DFT results

A neutral silicon vacancy in C54 TiSi2 in Fddd (under +2.4% of biaxial strain in the (001) plane, 36-atom cell, Si-rich) was studied in DFT (PBE), where its formation energy equals 2.44 eV. A neutral Ge-on-Te antisite in alpha-GeTe in R3m (under -1.6% of biaxial strain in the (0001) plane, 32-atom cell, Te-rich) was studied in PET-OMAD-S (machine-learned potential), where its formation energy equals 1.24 eV. Within DFT (r2SCAN), a neutral molybdenum vacancy in W7Mo in C2/m (32-atom cell, Mo-rich) is found to have a formation energy of 3.55 eV. Within optB88-vdW, a neutral molybdenum vacancy in NbMoS2Se2 in P-6m2 (24-atom cell, from the pure elements) (remark: doubtful: it includes the strain energy of another functional's geometry) is found to have a formation energy of 4.73 eV. A neutral N vacancy in TaN in P-62m (36-atom cell, Ta-rich) was studied in DFT (PBE), where its formation energy equals 0.94 eV. Neutral antisite gallium on the indium sublattice in InGa3TeSe3 in P3m1 (under -0.75% of biaxial strain in the (0001) plane (on the ordered crystal's own axes), 32-atom cell, from the pure elements) was studied in PBE+D3(BJ), where its formation energy equals -0.24 eV. A neutral Cd-on-Zn antisite in Cd2MgZnS3Te in Pm (32-atom cell, from the pure elements) was studied in DFT (PBEsol), where its formation energy equals 0.38 eV. Within DFT (PBEsol), a neutral nitrogen vacancy in Mg2SnSiN4 in I-4 (32-atom cell, from the pure elements) is found to have a formation energy of 3.42 eV. A neutral Pb vacancy (next to 5 S and 1 Se) in Pb5S4Se in C2/m (30-atom cell, from the pure elements) was studied in DFT (PBE) (remark: doubtful), where its formation energy equals 1.98 eV. Within DFT (PBE), neutral interstitial barium in Ba2ZrSnO6 in P4/mmm (30-atom cell, from the pure elements) is found to have a formation energy of 9.79 eV. Within vdW-DF2, a neutral gallium vacancy in MgScGaO4 in Imma (28-atom cell, from the pure elements) (remark: doubtful: it includes the strain energy of another functional's geometry) is found to have a formation energy of 7.47 eV. A neutral tantalum vacancy (site 1 of 2) in TaWN2 in Pmm2 (24-atom cell, from the pure elements) was studied in MACE-MPA-0 (machine-learned potential), where its formation energy equals 1.48 eV. A neutral carbon vacancy (site 1 of 8) in SnSi7C8 in Cm (32-atom cell, from the pure elements) was studied in DFT (r2SCAN) (remark: doubtful: the cell, or its vacuum, may be too small for this result), where its formation energy equals 3.21 eV. A neutral Ta-on-Sc antisite in ScTaC2 in R-3m (28-atom cell, from the pure elements) was studied in DFT (PBE), where its formation energy equals -0.35 eV. Within DFT (PBE), neutral antisite gold on the copper sublattice (12-fold site) in AuCuSb in Pmm2 (24-atom cell, from the pure elements) (remark: doubtful: it includes the strain energy of another functional's geometry) is found to have a formation energy of 0.34 eV. Within PET-OMat-S (machine-learned potential), neutral antisite nitrogen on the boron sublattice in BC2N in Pmm2 (32-atom cell, from the pure elements) is found to have a formation energy of 5.66 eV. Within DFT (PBEsol), a neutral nickel vacancy in PtNi2 in Immm (27-atom cell, Pt-rich) is found to have a formation energy of 1.41 eV. A neutral germanium vacancy (site 1 of 5) in Ge7Si in Pmm2 (under +3% of biaxial strain in the (100) plane ({110} on the underlying cubic axes), 32-atom cell, Si-rich) was studied in PET-OMAD-S (machine-learned potential), where its formation energy equals 2.64 eV. Within SevenNet-l3i5+D3(BJ) (machine-learned potential), a neutral gallium vacancy in CsGaS2-mC16 in C2/c (32-atom cell, from the pure elements) is found to have a formation energy of 3.39 eV. Neutral antisite antimony on the magnesium sublattice (site 5 of 7) in Mg14SnSb in Amm2 (32-atom cell, from the pure elements) was studied in MACE-MPA-0 (machine-learned potential), where its formation energy equals -0.30 eV. Within DFT (r2SCAN), a neutral titanium vacancy in TiTaSi4 in F222 (36-atom cell, from the pure elements) is found to have a formation energy of 4.01 eV. A neutral gallium vacancy (site 1 of 3) in In3Ga3As5Sb in P3m1 (36-atom cell, from the pure elements) was studied in DFT (LDA) (remark: doubtful: it includes the strain energy of another functional's geometry), where its formation energy equals 3.29 eV. Within PET-OMAD-S (machine-learned potential), a neutral silver vacancy in AgAu7 in Fm-3m (32-atom cell, Ag-rich) is found to have a formation energy of 0.65 eV. A neutral silicon vacancy (next to 4 Si) in Si3C in P-4m2 (32-atom cell, C-rich) was studied in DFT (PBE), where its formation energy equals -0.42 eV. A neutral bismuth vacancy (site 1 of 2) in Bi4S3Te3 in P-1 (30-atom cell, from the pure elements) was studied in PBE+D3(BJ), where its formation energy equals 2.39 eV. Neutral interstitial nitrogen in InGaAl2N4 in Pm (32-atom cell, from the pure elements) was studied in DFT (PBE), where its formation energy equals 3.23 eV. A neutral tungsten vacancy (site 1 of 2) in TaNbW2C4 in P3m1 (32-atom cell, from the pure elements) was studied in AM05 (remark: doubtful: it includes the strain energy of another functional's geometry), where its formation energy equals 1.74 eV. Neutral interstitial sulfur in TiMo3S8 in P-6m2 (36-atom cell, from the pure elements) was studied in PET-OMAD-S (machine-learned potential) (remark: doubtful: it includes the strain energy of another functional's geometry), where its formation energy equals 1.79 eV. Within revPBE+D3(BJ), neutral interstitial magnesium in MgSi2 in R-3m (48-atom cell, Mg-rich) (remark: doubtful: it includes the strain energy of another functional's geometry) is found to have a formation energy of 1.63 eV. A neutral interstitial hydrogen atom in Ba3HfSn2O9 in P4/mmm (30-atom cell, from the pure elements) was studied in MACE-MPA-0 (machine-learned potential), where its formation energy equals 0.34 eV. Within DFT (PBEsol), a neutral tantalum vacancy in TaNb2CN2 in P3m1 (24-atom cell, from the pure elements) is found to have a formation energy of 4.47 eV. A neutral sulfur vacancy (site 2 of 3) in a sheet of WSSe (27-atom cell, from the pure elements) was studied in PW91 (remark: doubtful: it includes the strain energy of another functional's geometry), where its formation energy equals 2.87 eV.